DFT results

ωB97M-V/C-PCM//B3LYP-D4 with no outer waters and a literature proton hydration energy run on the aqueous equilibrium [MnCl3(H2O)2]⁻ ⇌ [MnCl3(OH)]²⁻ + H2O + H⁺ (remark: the same calculation in ωB97M-V/SMD missed its lab check) finished: pK_a at 25 °C = 11.2
r2SCAN-D4/SMD//B3LYP-D4 run on the aqueous cleavage of the In-N bond of [In(OH)3-NH2]⁻ (a cluster model of InN in an alkali) by OH⁻, 3 further explicit waters, etchant at 1 mol/L, hydrolysis (remark: this method missed its lab check; continuum solvation is poor at so high a charge; the metal has fewer neighbors than in many solids, so may react far more easily than its film; the metal may hold too few waters; ωB97M-V's barriers on metals are below measured ones) finished: free energy of activation ΔG_act (25 °C, max. rise from reactants or any prior minimum) = 23.1 kJ/mol, log10 k (Eyring, per bond, k in s⁻¹, 25 °C, 1 M etchant) = 8.7
r2SCAN+rVV10//rev-vdW-DF2 run on cleavage of bromine from surface-bound MoO2Br2, with MoO2Br and Br both staying adsorbed, on Mo3Si(110) terminated by silicon (remark: the same calculation in rev-vdW-DF2 missed its lab check; it probably has a faster way to split) finished: intrinsic activation energy of the surface step, from the adsorbed reactant = 0.57 eV, transition-state energy referenced to the vapour-phase reactant = -3.05 eV
HSE06 on r2SCAN geometries run on a-In–Ga–Zn–O with cation ratio In:Ga:Zn = 2:2:1, O atom (bonded to 1 In, 2 Ga and 1 Zn; 2.84 Å from the defect) at interstitial H (charge +1; as a hydroxyl; nearest metals Zn at 2.4 Å, In at 2.4 Å, Zn at 2.6 Å, Ga at 2.7 Å and Zn at 2.9 Å) (remark: such values missed their lab check; a learned potential made the glass) finished: oxygen-17 quadrupolar coupling C_Q = 2.96 MHz
rev-vdW-DF2//r2SCAN+rVV10 run on clean anatase TiO2(101) surface, reaction MoO2Cl2 → MoO2Cl* + Cl* (dissociative adsorption), cell cross-section 1.16 nm² parallel to the surface (remark: r2SCAN+rVV10 missed its lab check on barriers; a lower path may exist) finished: energy barrier measured from the adsorbed state = 0.14 eV, ΔETS with reactants at infinite separation as reference = -0.92 eV, activation energy of the reverse reaction = 0.48 eV, overall kinetic barrier (largest cumulative energy climb between any state and a later one) = 0.14 eV
ωB97M-V//r2SCAN+rVV10 run on Ge(100)-(2×1), with one H on each dimer atom, reaction Ge-H* + AlMe2(OiPr) → Ge-AlMe(OiPr)* + CH4 (ligand exchange on a hydrogen-ended surface), 1.28 nm² cell (remark: not checked against measurements) finished: energy barrier measured from the adsorbed state = 1.32 eV, ΔETS with reactants at infinite separation as reference = 0.64 eV, reverse barrier height with respect to the products in their adsorbed state = 1.89 eV, overall energy barrier including desorption (largest rise from any state to a later one) = 1.32 eV
HSE run on α-Si3N4, Rh incorporated on the Si sublattice, 6c site, 4-fold coordinated by nitrogen, average site–N distance 1.74 Å finished: zero-phonon line energy E_ZPL for capture of an electron by the defect with charge 0 = 3.51 eV, relaxation energy E_rel (electron capture, initial charge 0) = 0.79 eV, mean energy of the phonons coupled to electron capture by a center of charge 0 = 103 meV, lower bound on the Huang–Rhys factor S for electron capture in charge state 0 = 7.7, classical nonradiative multiphonon (NMP) barrier for electron capture in charge state 0 = 2.34 eV, vertical emission energy for radiative electron capture by the 0 state = 2.72 eV
r²SCAN run on a-In–Ga–Zn–O with cation ratio In:Ga:Zn = 3:1:2, In atom (bonded to 6 O; to 5 O without the defect; 3.74 Å from the defect) at an O vacancy (charge 0; the missing O was bonded to 3 In and 1 Zn; nearest metals Zn at 1.6 Å, In at 1.9 Å, In at 2.5 Å, In at 2.9 Å and In at 3.1 Å) (remark: such values missed their lab check, which had only other elements; a learned potential made the glass; it may ionize in a larger cell) finished: ¹¹⁵In NQCC (C_Q) = -319 MHz, EFG tensor asymmetry = 0.53